Sr$_6$Sb$_3$O$_2$ in I4/mmm, no. 139
functional: MACE-MPA-0 (machine-learned potential)
remark: without LO-TO splitting
highest zone-center phonon frequency: 349 cm-1

PdNi$_4$Cu$_4$ in I4/mmm, no. 139
functional: MACE-MPA-0 (machine-learned potential)
remark: without LO-TO splitting
highest zone-center phonon frequency: 246 cm-1

ZrNbMn$_4$ in P$\bar{3}$m1, no. 164
functional: DFT-PBEsol
remark: without LO-TO splitting
highest zone-center phonon frequency: 317 cm-1

IrCo$_2$AgAl$_4$ in R$\bar{3}$m, no. 166
functional: SevenNet-l3i5 (machine-learned potential)
remark: without LO-TO splitting
highest zone-center phonon frequency: 337 cm-1

HgGa$_4$P$_4$Se in R3m, no. 160
functional: PET-OMat-S (machine-learned potential)
remark: without LO-TO splitting
highest zone-center phonon frequency: 360 cm-1

AgCu$_2$Al$_4$ in R$\bar{3}$m, no. 166
functional: PET-OMAD-S (machine-learned potential)
remark: without LO-TO splitting
highest zone-center phonon frequency: 312 cm-1

SrScAs in P4/nmm
functional: PET-OMat-S (machine-learned potential)
remark: without LO-TO splitting
highest zone-center phonon frequency: 271 cm-1

In$_5$PAsSb$_3$ in Imm2, no. 44
functional: DFT-PBEsol
remark: without LO-TO splitting
highest zone-center phonon frequency: 276 cm-1

CsLiHgF$_6$ in P312, no. 149
functional: PET-MAD-S 1.6 (machine-learned potential)
remark: without LO-TO splitting
highest zone-center phonon frequency: 463 cm-1

InMnF$_3$ in C2/m, no. 12
functional: MACE-MPA-0 (machine-learned potential)
remark: not the ground state; without LO-TO splitting
highest zone-center phonon frequency: 376 cm-1

LiCdInSe$_3$ in Cm, no. 8
functional: DFT-PBEsol
remark: without LO-TO splitting
highest zone-center phonon frequency: 382 cm-1

Na6MgSn2 in C2/m
functional: DFT-PBEsol
remark: without LO-TO splitting
highest zone-center phonon frequency: 302 cm-1

LaNiSiN in P4/nmm
functional: DFT-PBEsol
remark: without LO-TO splitting
highest zone-center phonon frequency: 742 cm-1

BaCu2In in R-3m
functional: PET-OMat-S (machine-learned potential)
remark: without LO-TO splitting
highest zone-center phonon frequency: 178 cm-1

ZrNiGe in P4/nmm, no. 129
functional: DFT-PBEsol
remark: without LO-TO splitting
highest zone-center phonon frequency: 274 cm-1

Ni$_3$Cu$_2$Al$_5$ in Cmmm, no. 65
functional: EAM (force field)
remark: doubtful: it relaxed to a cell whose proportions differ from the given one's by over 8%; without LO-TO splitting
highest zone-center phonon frequency: 310 cm-1

Y$_2$HfGa$_2$ in P4/mbm, no. 127
functional: PET-OMAD-S (machine-learned potential)
remark: without LO-TO splitting
highest zone-center phonon frequency: 206 cm-1

Hf$_2$CoGe$_2$ in P4/mbm, no. 127
functional: MACE-MPA-0 (machine-learned potential)
remark: without LO-TO splitting
highest zone-center phonon frequency: 251 cm-1

Sc4Pd2AuGa in R-3m
functional: PET-OMat-S (machine-learned potential)
remark: without LO-TO splitting
highest zone-center phonon frequency: 221 cm-1

KAgF$_6$ in R$\bar{3}$m, no. 166
functional: SevenNet-l3i5+D3(BJ) (machine-learned potential)
remark: without LO-TO splitting
highest zone-center phonon frequency: 562 cm-1

Ti$_2$PdN in R$\bar{3}$m, no. 166
functional: DFT-PBEsol
remark: without LO-TO splitting
highest zone-center phonon frequency: 613 cm-1

Rb$_2$ZrCl$_4$Br$_2$ in C2/m, no. 12
functional: DFT-PBEsol
remark: without LO-TO splitting
highest zone-center phonon frequency: 308 cm-1

InSiO$_3$ in P$\bar{3}$1m, no. 162
functional: SevenNet-l3i5 (machine-learned potential)
remark: without LO-TO splitting
highest zone-center phonon frequency: 751 cm-1

SrCuIn$_3$ in I4mm, no. 107
functional: DFT-PBEsol
remark: without LO-TO splitting
highest zone-center phonon frequency: 191 cm-1

PdAuAgCu in P4mm
functional: PET-MAD-S 1.6 (machine-learned potential)
remark: without LO-TO splitting
highest zone-center phonon frequency: 206 cm-1

Mg$_4$Zr$_5$ in I4/mmm, no. 139
functional: DFT-PBEsol
remark: without LO-TO splitting
highest zone-center phonon frequency: 266 cm-1

Ba$_2$Au$_3$ in R$\bar{3}$m, no. 166
functional: PET-OMAD-S (machine-learned potential)
remark: without LO-TO splitting
highest zone-center phonon frequency: 117 cm-1

TaPt in Pmma, no. 51
functional: SevenNet-0 (machine-learned potential)
remark: without LO-TO splitting
highest zone-center phonon frequency: 152 cm-1

LaPtPdIn in P-6m2
functional: PET-MAD-S 1.6 (machine-learned potential)
remark: without LO-TO splitting
highest zone-center phonon frequency: 167 cm-1

Ta5WMo6 in Immm
functional: PET-OMat-S (machine-learned potential)
remark: without LO-TO splitting
highest zone-center phonon frequency: 235 cm-1

SrYCuSe$_3$ in P2$_1$/m, no. 11
functional: PET-OMat-S (machine-learned potential)
remark: without LO-TO splitting
highest zone-center phonon frequency: 200 cm-1

Ag$_2$Cu$_3$ in P4/nmm, no. 129
functional: EAM (force field)
remark: doubtful: it relaxed to a cell whose proportions differ from the given one's by over 8%; without LO-TO splitting
highest zone-center phonon frequency: 245 cm-1